DFT results

formula & space group & functional & remark & formation energy [eV per atom] \\
\hline
Cd2Mg3SSe4 & R3m & r²SCAN+rVV10 & doubtful: it includes the strain energy of another functional's geometry & -1.18 \\
CuAgCdSnS4 & I-4 & GAM & - & -0.33 \\
Sr4As2ClBr & P2/m & WC & doubtful: it includes the strain energy of another functional's geometry & -1.67 \\
Rb3GaF6 & P-1 & r2SCAN meta-GGA & - & -3.04 \\
CuAg2SnSe4 & I-4, #82 & PET-OMat-S (machine-learned potential) & - & -0.23 \\
Li2CdSiSe3Te & Cm, #8 & MS1 & - & -0.79 \\
Ta2NbSnS8 & Pmm2, #25 & TM & doubtful: it includes the strain energy of another functional's geometry & -0.88 \\
TaW2ReP4 & P-6m2 & PBEsol+SOC & doubtful: it includes the strain energy of another functional's geometry & -0.51 \\
Cs2ScCl5 & P4/mmm & GGA-PBEsol & - & -2.20 \\
Co4HfGa3 & Im-3m, #229 & MACE-MPA-0 (machine-learned potential) & - & -0.34 \\
Al5P3NSb & R3m, #160 & SevenNet-0 (machine-learned potential) & - & -0.45 \\
Mg2LaZnP3 & P6_3/mmc, #194 & GGA-PBEsol & - & -0.82 \\
Ga4PAsSb2 & Amm2 & GGA-PBEsol & - & -0.19 \\
ordered BeCd0.5Zn0.5Se2 & P3m1, #156 & r²SCAN+D3(BJ)-ATM & - & -0.77 \\
Ba2SrNAs & P4/mmm & optPBE-vdW & - & -0.90 \\
LiTiRhSn & F-43m, #216 & RPA@r²SCAN & - & -0.73 \\
ordered Sc0.375In0.375Al0.125Ga0.125N & P2/m, #10 & MS-PBEl & doubtful: it includes the strain energy of another functional's geometry & -0.62 \\
BaMgSF2 & P4mm, #99 & PET-MAD-S 1.6 (machine-learned potential) & - & -3.20 \\
MgAuIn & F-43m & DFT-LDA & - & -0.44 \\
Nb2IrCo5 & Amm2, #38 & rMS-RPBEl & - & -0.24 \\
SnZn4Te5 & Imm2, #44 & r²SCAN+SOC & doubtful: it includes the strain energy of another functional's geometry & -0.40 \\
Bi2SnSe5 & P1, #1 & TM & doubtful: it includes the strain energy of another functional's geometry & -0.24 \\
SrHN & Pnma & GGA-PBEsol & - & -0.77 \\
TiRu2RhAl2 & Cmmm, #65 & PET-OMat-S (machine-learned potential) & - & -0.84 \\